1. Si2H6 adsorbed on Si-terminated MnP-type RhSi(011) (axes b < a < c) precovered with 4.4 CH2CHCH2 per nm², surface cell area 1.58 nm²: rev-vdW-DF2 (remark: this method missed its lab check on clean surfaces; an adsorbed state may be short-lived; it binds differently on the clean surface) change in adsorption energy from the clean surface (positive if weaker) 0.50 eV
2. 3C-SiC, Mo$_\text{Si}$ center, 3C, charge +1, S = 1/2, approx. D$_{2d}$ symmetry: DD-PBE0 on HSE06 geometries net spin on all the C atoms 0.09 electrons, net spin on all the Mo atoms 0.76 electrons, net spin on all the Si atoms 0.14 electrons
3. TiN in Fm-3m, No. 225, ordered alloy with tungsten at a site fraction x = 1/8 on the titanium sublattice, neutral Ti7WN8 cell of symmetry Fm-3m, in tension along [100], other stresses relaxed: r2SCAN (remark: not checked against measurements; earlier instabilities weren't tested; the pure host has one before its peak) ideal tensile strength (first peak of the true stress) 34.0 GPa, engineering tensile strain at the peak stress 13.6 %
4. Li/Ta co-substituted AlN in the layered hexagonal phase, kept flat, with cation-site fractions of 4.17% and 4.17%, respectively, no applied stress, one SQS realization with cell contents Al$_{44}$Li$_{2}$Ta$_{2}$N$_{48}$: r2SCAN+rVV10 (remark: the same calculation in HSE06 missed its lab check) calculated band gap (counting any defect levels) 2.2 eV
5. reaction Ru(cymene)(tmm)* → Ru(cyclo[C(C(CH3)2)CHCHC(CH3)CHCH])(tmm)* + H* on Ru(0001) precovered with 3.8 NH per nm², 1.59 nm² cell, cymene: p-cymene, tmm: trimethylenemethane: harmonic transition-state theory on r2SCAN+rVV10//rev-vdW-DF2 (remark: the same calculation in rev-vdW-DF2 missed its lab check on clean surfaces' barriers; any barrier to entering the layer is left out; may be too fast, as any rise to the separated fragments isn't counted) log10 of the reaction probability per collision from the gas (300 °C, if the layer doesn't block it) 0.0
6. (101) surface of α-cristobalite SiO$_{2}$ with 4.9 Q³ silanols/nm², band of the Si-O stretch of OH bonded to Si (2 modes per cell) at the reacting site after the step Hf-O-H* + SiH(NMe2)3 → Hf-O-SiH(NMe2)2* + HNMe2 (earlier: HfCl4 binds at O-H and loses Cl as HCl, then H2O replaces the grafted group's Cl with OH, releasing HCl (three times)), cell area 1.6 nm²: PBEsol (remark: not checked against measurements; the product may have lower forms; rough, from few k-points) infrared intensity (per cell, summed over both in-plane directions) 200 km/mol
7. BN in the cubic F-43m structure with 3.12% of the N atoms replaced by Ge (2.7×10²¹ cm⁻³), non-SOC calculation, ordered array of charge-neutral dopants, undoped r2SCAN cell parameters, dopant point group 3m: HSE06 on r2SCAN geometries (remark: not checked against measurements; another form is close in energy, and other methods may prefer it) calculated mean energy of the lowest minority-spin impurity band in the gap (above the valence band edge) 2.12 eV, calculated bottom of the lowest minority-spin impurity band in the gap (above the valence band edge) 1.91 eV, calculated top of the lowest minority-spin impurity band in the gap (above the valence band edge) 2.40 eV, filling of the lowest minority-spin impurity band in the gap 100 %, share on Ge of the lowest minority-spin impurity band in the gap 35 %, share on Ge's neighbors of the lowest minority-spin impurity band in the gap 29 %
8. Mo3Al in Pm-3n, interstitial Ar, under 1 bar of Ar, if no compound forms: r2SCAN+rVV10 on rescaled r2SCAN geometries (remark: not checked against measurements) log10 of the solubility in Ar atoms per host atom (100 °C) -177.5, log10 of the solubility in Ar atoms per host atom (400 °C) -101.5, log10 of the solubility in Ar atoms per host atom (800 °C) -66.3
9. Ta(NH$_{2}$)$_{2}$I$_{3}$ + NH$_{3}$ → Ta(NH$_{2}$)$_{3}$I$_{2}$ + HI (gas-phase protonolysis): PBE0-D3(BJ)//ωB97X-D3(BJ) (remark: the same calculation in ωB97M-V missed its lab check on activation energies; the saddle lies below the separated products) activation enthalpy at 298 K (from separated reactants, singlet path) 12.3 kJ/mol
10. a-InGaZnO$_{4}$ with 6.9 surface OH sites per nm², band of the O-H stretch of hydrogen-bonded OH bonded to Ga and In (one mode per cell) at the reacting site after the step O-H* + AlMe3 → O-AlMe2* + CH4, cell area 1.2 nm²: PBEsol (remark: such values missed their lab check in r2SCAN+rVV10; one small patch, and a learned potential made the glass; the product may have lower forms) harmonic wavenumber 3235 cm-1
11. amorphous In-Ga oxide (In:Ga = 1:5), Ga atom (with a share of the trapped electrons; neighbours O at 1.90, 1.90 and 1.94 Å; nearest metal Ga at 2.65 Å; 1.55 Å from the defect) at an O vacancy (charge 0; the missing O was bonded to 3 Ga; nearest metals Ga at 1.5 Å, Ga at 1.6 Å, Ga at 2.1 Å, Ga at 3.3 Å and Ga at 3.4 Å): HSE06 on r2SCAN geometries (remark: such values missed their lab check; a learned potential made the glass; the sign means little, as η is near 1) quadrupole coupling C_Q of ⁷¹Ga -18.4 MHz, field-gradient asymmetry η 0.94
12. clean C54 TiSi$_{2}$(001) surface, reacted SnCl4 (split into Cl2Sn (on Si and Ti) and 2 × Cl (on Ti)), θ = 0.64 nm⁻²: r2SCAN on r2SCAN+rVV10 geometries (remark: the thin slab distorts; the surface is metastable, as it has a lower form; other products may be lower) work function with the adsorbate 4.66 eV
13. single adsorbed silver atom on (111)-oriented copper strained 1.5% in biaxial tension: transition-state theory on PBEsol with r2SCAN+rVV10's prefactor (remark: not checked against measurements; only a scale, as the barrier is under 3 kT) rate per path of hopping in the easiest direction (25 °C) 1.9e+11 s⁻¹, rate per path of hopping in the easiest direction (100 °C) 2.8e+11 s⁻¹, rate per path of hopping in the easiest direction (250 °C) 4.3e+11 s⁻¹, rate per path of hopping in the easiest direction (400 °C) 5.4e+11 s⁻¹
14. diamond cubic Si, (Au$_\text{Si}$–Mn$_\text{i}$) defect complex, charge -1, spin 5/2, about C3v symmetry, nucleus: Si with 3 Si at 2.32 Å and 1 Au at 2.33 Å, 4.84 Å from the atom with the most spin: PBEsol on HSE06 geometries (remark: not a gapped ground state in this method; sensitive to the k-mesh; the isotropic part lacks core polarization) isotropic ²⁹Si hyperfine coupling a 2.37 MHz, axial ²⁹Si hyperfine coupling b (A∥ = a + 2b) -0.45 MHz
15. tungsten segregated at the Ir(111)∥N-terminated wz-AlN(000-1) coincidence interface, area per solute 0.77 nm², supercell with 4:3 surface cells, rotation angle 30°, in-plane strains in AlN of 1% and 1%: r2SCAN (remark: not checked against measurements; an idealized interface, with no sites tried inside the AlN; the fracture surfaces are metastable) free-surface segregation energy from a substitutional site in bulk Ir (negative if bound) (solute on the Ir fracture surface) -0.23 eV
16. clean β-Si$_{3}$N$_{4}$(0001) slab, C atom (bonded to O and Mo; C-O 1.15 Å, C-Mo 1.98 Å; one of 3 alike) of intact adsorbed Mo(CO)6, θ = 0.67 nm⁻²: PBEsol ΔSCF on r2SCAN+rVV10 geometries (remark: not checked against measurements; the surface is metastable, as it has a lower form; at best metastable, as a reacted form is lower) core-level C 1s binding-energy shift (relative to C bonded to O and Mo in gaseous hexacarbonylmolybdenum) -0.99 eV
17. gaseous BMe2(OtBu), name: (tert-butoxy)dimethylborane: G0W0@ωB97X-D3(BJ)//ωB97X-D3(BJ) binding energy of occupied level 7 (counted from the highest, with levels of like energy grouped) 14.1 eV, binding energy of occupied level 8 (counted from the highest, with levels of like energy grouped) 14.5 eV, binding energy of occupied level 9 (counted from the highest, with levels of like energy grouped) 14.9 eV, binding energy of occupied level 10 (counted from the highest, with levels of like energy grouped) 15.7 eV, binding energy of occupied level 11 (counted from the highest, with levels of like energy grouped) 16.7 eV, binding energy of occupied level 12 (counted from the highest, with levels of like energy grouped) 19.4 eV
18. glassy GaF$_{3}$, reaction Ga(PMe3)* + 3 F* → Ga vacancy + GaF3(PMe3)(g) at a top Ga atom (originally bonded to 5 F), 1.39 nm² surface cell: RPBE//r2SCAN+rVV10 (remark: not checked against measurements; a state may be metastable; one site of one small amorphous model) desorption energy of the etch product 1.35 eV
19. pristine MgO(100), O atom (in C5HF6O2; bonded to C, and to Mg of the surface; accepting an H bond from O; one of 2 alike) of reacted hexafluoroacetylacetone (enol) (split into C5HF6O2 (on Mg) and H (on O)), θ = 0.71 nm⁻²: PBEsol ΔSCF on r2SCAN+rVV10 geometries (remark: not checked against measurements; other products may be lower; less sure, as electrons probably drifted into a level that the hole pulls down) core-level O 1s binding-energy shift (relative to O bonded to C in gaseous Hhfac) -2.53 eV
20. reaction 7 Al(CH3CH(CH2)CH3)3(g) + Zr(N(CH3)2)4(g) → ZrAl3(s) + 4 Al(CH3CH(CH2)CH3)2(N(CH3)2)(g) + 13 CH3C(CH2)CH3(g) + 13/2 H2(g): optB88-vdW//rev-vdW-DF2 (remark: this method missed its lab check, putting depositions too far uphill) electronic reaction energy 7.78 eV, reaction free energy with each gas at 1 bar (200 °C) -4.59 eV, reaction free energy with each gas at 1 bar (300 °C) -6.79 eV, reaction free energy with each gas at 1 bar (400 °C) -9.00 eV
21. a 4-atom Ti cluster on bare GaN(10-10), lowest form found, unreacted with the surface: rev-vdW-DF2 (remark: the same calculation in r2SCAN+rVV10 missed its lab check; the intact adatom is only metastable; rests on an intact structure that is metastable against reacting with the surface; the flat form isn't level) binding energy per atom against isolated adatoms (positive if bound) 0.00 eV, energy to detach one atom as an isolated adatom -0.19 eV
22. Si$_{2}$N$_{2}$O in Cmc2$_{1}$, No. 36, (F$_\text{O}$–P$_\text{Si}$) defect complex, charge -1, spin 1/2, about C1 symmetry, nucleus: Si with 1 O at 1.63 Å and 3 N at 1.71 to 1.75 Å, 3.09 Å from the atom with the most spin: PBEsol on HSE06 geometries (remark: this charge is never the stable one) net spin on the atom (in its Voronoi cell) 0.021 electrons
23. the second intermediate in the aqueous cleavage of the Ge-Ge bond of Ge(GeH3)(OH)F-GeH3 (a cluster model of germanium) by HF2⁻, 3 further explicit waters, etchant at 1 mol/L, associative path; at this point: with the bond broken and a new group on the center: ωB97M-V/SMD//B3LYP-D4 intrinsic atomic orbital charge on the central Ge 1.43 e, intrinsic atomic orbital charge on the leaving Ge -0.39 e
24. the aqueous oxidation of the Ge-Se bond of GeH2(OH)-SeGeH3 (a cluster model of GeSe) by H2O2, 3 further explicit waters, etchant at 1 mol/L, multistep oxidation: PBE0-D3(BJ)/SMD//B3LYP-D4 (remark: this method missed its lab check) Gibbs energy of the reactant complex relative to the separated reactants (25 °C) 15.4 kJ/mol, Gibbs energy of the first transition state relative to the separated reactants (Se-O forms, O-O breaks and 2 H transfers, 25 °C) 114.1 kJ/mol, Gibbs energy of the first intermediate relative to the separated reactants (with the bond whole after the oxidant has split, 25 °C) -85.3 kJ/mol, Gibbs energy of the second transition state relative to the separated reactants (2 H transfers, 25 °C) -76.3 kJ/mol, Gibbs energy of the second intermediate relative to the separated reactants (with the bond whole after the oxidant has split, 25 °C) -105.4 kJ/mol, Gibbs energy of the third transition state relative to the separated reactants (Ge-O forms, Ge-Se breaks and H transfer, 25 °C) -85.1 kJ/mol
25. reaction Ir(hfac)(CO)2* → Ir(CF3C(O)CC(CF3)O)(CO)2* + H* on Ir(111) precovered with 1.2 hfac per nm², 1.61 nm² cell, hfac: hexafluoroacetylacetonate: harmonic transition-state theory on r2SCAN+rVV10//rev-vdW-DF2 (remark: the same calculation in rev-vdW-DF2 missed its lab check on clean surfaces' barriers; may be too fast, as any rise to the separated fragments isn't counted) log10 of the forward rate constant in s⁻¹ (200 °C) 6.9, log10 of the forward rate constant in s⁻¹ (300 °C) 7.9, log10 of the forward rate constant in s⁻¹ (400 °C) 8.6, log10 of the reaction probability per collision from the gas (300 °C, if the layer doesn't block it) 0.0
26. hydroxylated α-Al$_{2}$O$_{3}$(0001) surface with 15.3 bridging OH groups per nm², band of the O-H stretch of weakly hydrogen-bonded OH bonded to two Al (the higher in wavenumber of 2 such; 2 modes per cell) at the reacting site after the step Ru(chd)(CO)3 → Ru(chd)(CO)2* + CO (chd = 1,3-cyclohexadiene), cell area 1.4 nm²: rev-vdW-DF2 (remark: such values missed their lab check in r2SCAN+rVV10; the product may have lower forms) harmonic wavenumber (intensity-weighted mean) 3724 cm-1
27. monoclinic HfO$_{2}$ in P2$_{1}$/c, No. 14, (Sc$_\text{Hf}$–V$_\text{O}$) defect complex, charge -1, on the O site with 4 Hf at 2.14 to 2.25 Å, atom: O with 2 Hf at 2.02 to 2.10 Å and 1 Sc at 2.06 Å, 2.1 Å from the defect: PBEsol ΔSCF on r2SCAN geometries (remark: such values missed their lab check) core-level O 1s binding-energy shift (relative to the same site in the perfect crystal) -0.56 eV, core-level O 1s binding-energy shift (relative to the mean over O's sites in the perfect crystal) -0.80 eV
28. SiGe (F-43m) with a substitutional vanadium concentration of 1.5×10²¹ cm⁻³ (6.25% of the germanium sublattice), ordered alloy, neutral dopants in a periodic supercell, undoped r2SCAN lattice parameters, without SOC: r2SCAN (remark: the same calculation in HSE06 missed its lab check) optical effective mass (undoped host with as many holes in rigid bands) 0.347 m_e, unscreened plasma energy (undoped host with as many holes in rigid bands) 2.41 eV
29. CH$_{2}$CO* dissociation to CH$_{2}$C* and O* on NiSi(010) with mixed Ni/Si termination (indexed with b < a < c): r2SCAN+rVV10//rev-vdW-DF2 (remark: not checked against measurements) reaction energy (each species adsorbed separately) -0.87 eV
30. amorphous Ga-Zn oxide (Ga:Zn = 2:1), O atom (neighbours Ga at 1.84 Å (which has 3 O), Zn at 1.86 Å (3 O), Zn at 1.93 Å (4 O); 2.34 Å from the defect) at an O vacancy (charge 0; the missing O was bonded to 2 Ga and 1 Zn; nearest metals Ga at 1.5 Å, Ga at 1.6 Å, Zn at 2.4 Å, Zn at 3.1 Å and Ga at 3.2 Å), 1 eV broadening, energy scale calibrated to ZnO's measured peak: r2SCAN with half a core hole (remark: such values missed their lab check; a learned potential made the glass) onset of the O K-edge absorption (where the cross-section reaches 0.25 Mb) 531.69 eV, centroid of the O K-edge absorption (over 528 to 548 eV) 539.08 eV, peak energy of the O K-edge absorption (1st of 2 peaks) 536.8 eV, peak energy of the O K-edge absorption (2nd of 2 peaks) 541.1 eV
31. the reaction MoCl5(g) + 13 SiHCl3(g) → MoSi2(s) + 11 SiCl4(g) + 13/2 H2(g): RPBE//rev-vdW-DF2 (remark: this method missed its lab check, putting depositions too far uphill) electronic reaction energy -3.33 eV, reaction free energy with each gas at 1 bar (200 °C) -4.22 eV, reaction free energy with each gas at 1 bar (300 °C) -4.35 eV, reaction free energy with each gas at 1 bar (400 °C) -4.49 eV
32. TiI4* → TiI3* + I* on the Al-terminated Al3Ti(110) surface with 3.6 CH3CH(CH2)CH3/nm² preadsorbed, slab cell with a surface area of 1.4 nm²: harmonic transition-state theory on RPBE//rev-vdW-DF2 (remark: any barrier to entering the layer is left out; may be too fast, as any rise to the separated fragments isn't counted) log10 of the reaction probability per collision from the gas (300 °C, if the layer doesn't block it) -19.6